## cubic UNi<sub>2</sub>Sn(110) surface, 9.0 Å thick film
PET-OMat-S (machine-learned potential) results
surface energy per unit area: 1.2 J/m2

## GeSb<sub>2</sub>Te<sub>4</sub> in R3m, zinc at the antimony position (site 1 of 2), 1 in every 8 substituted
rVV10 results
remark: doubtful
energy of substitution: 0.0 eV

## Mg<sub>4</sub>Ag<sub>5</sub>Sn(110) surface in P4/mmm, 4.8 Å thick film
r2SCAN results
N(E) within ~0.2 eV of E<sub>F</sub>: 0.359 states/eV per atom

## WCoPt2 in I4/mmm, (100) surface, 5.7 Å film
MACE-MPA-0 (machine-learned potential) results
surface energy per unit area: 2.3 J/m2

## HfTaVC<sub>2</sub> in R3m, neutral hafnium monovacancy, supercell of 35 atoms
optB86b-vdW results
N(E) within ~0.4 eV of E<sub>F</sub>: 0.495 states/eV per atom

## ordered Ga<sub>0.2</sub>Al<sub>0.8</sub>P<sub>0.4</sub>Sb<sub>0.6</sub>(010) surface in Cm, 6.2 Å thick film
rev-vdW-DF2 results
computed lowest direct band-gap energy E<sub>dir</sub>: 0.475 eV

## W<sub>2</sub>Mo, (101) surface slab, thickness ≈ 12 Å, indexed as {310} in the underlying cubic cell, Ta substituted for the outermost W
optB86b-vdW results
N(E) within ~0.2 eV of E<sub>F</sub>: 0.616 states/eV per atom

## ordered Hf<sub>0.5</sub>Ti<sub>2.5</sub>VN<sub>2</sub> in Pm
PBEsol results
N(E) within ~0.4 eV of E<sub>F</sub>: 0.563 states/eV per atom
VRH shear modulus G: 105.3 GPa
Young's modulus (Voigt–Reuss–Hill average): 272.6 GPa
ν (Hill average): 0.294

## Sc<sub>4</sub>AsTe<sub>3</sub>(100) surface in I4/mmm, 5.7 Å thick film
PET-MAD-S 1.6 (machine-learned potential) results
surface energy per unit area: 0.3 J/m2

## Ba<sub>4</sub>PoI<sub>4</sub> in C2/m, sulfur at the iodine position (5-fold site), 1 in every 12 substituted
r²SCAN+SOC results
N(E) within ~0.4 eV of E<sub>F</sub>: 0.441 states/eV per atom

## kesterite Cu2ZnSnSe4 in I-4, As substituting for Sn, 1 in 5
MS1 results
remark: doubtful: it includes the strain energy of another functional's geometry
energy of substitution: 1.4 eV

## V<sub>2</sub>PdCu in P4/mmm, silver at the copper position, 1 in every 8 substituted
rMS-RPBEl results
remark: doubtful: it includes the strain energy of another functional's geometry
energy of substitution: 0.8 eV

## HfTiNbSi<sub>6</sub>(110) surface in Imm2, 6.9 Å thick film
HSE06 results
N(E) within ~0.2 eV of E<sub>F</sub>: 0.369 states/eV per atom

## Pt<sub>5</sub>Cu<sub>2</sub>Ga in Pbam
BEEF-vdW results
N(E) within ~0.4 eV of E<sub>F</sub>: 0.614 states/eV per atom

## CoPd in R-3m
r2SCAN results
N(E) within ~0.2 eV of E<sub>F</sub>: 0.869 states/eV per atom
avg. Fermi velocity v<sub>F</sub>: 3.765 10⁵ m/s
near-E<sub>F</sub> spin polarization: -64.54 %
maximum local spin moment: 1.994 Bohr magnetons
measured: CoPd (phase not stated): ordered moment 2 μB (for Co, neutron diffraction)

## CdZn3Te4 in Cm, (010) surface, 4.4 Å film
PBEsol results
computed lowest direct band-gap energy E<sub>dir</sub>: 2.283 eV

## half-Heusler GdPdBi(110) surface, 11.8 Å thick film
HSE06 results
total magnetic moment per atom: 2.3 μB/atom

## Zr2NiSi3 in Fmmm
LDA results
N(E) within ~0.4 eV of E<sub>F</sub>: 0.286 states/eV per atom

## TeAsI in P2<sub>1</sub>/m
rVV10 results
atomic volume: 34 Å³ per atom

## Ag in Fm-3m, (311) surface, 4.9 Å film
r2SCAN results
⟨d<sub>NN</sub>⟩: 2.788 angstrom
z<sub>max</sub> − z<sub>min</sub> of the slab's atomic positions: 3.400 angstrom
shortest interatomic distance: 2.788 angstrom

## MnTeMoO6 in P21212
rVV10 results
remark: not the ground state
total magnetic moment per atom: 0.6 μB/atom

## Cu2CdSiS4 in Pmn21, Fe substituting for Cu, 1 in 8
r2SCAN results
net μ<sub>spin</sub> per cell: 3 Bohr magnetons
maximum local spin moment: 2.669 Bohr magnetons

## TaFePd<sub>14</sub> in P4/mmm, indium at the palladium position (site 4 of 5), 1 in every 28 substituted
HSE06 results
energy of substitution: -0.8 eV

## SrFeO6I in P312, neutral O vacancy, 27-atom cell
HSE06 results
remark: not the ground state
computed E<sub>LUMO</sub> − E<sub>HOMO</sub>: 2.714 eV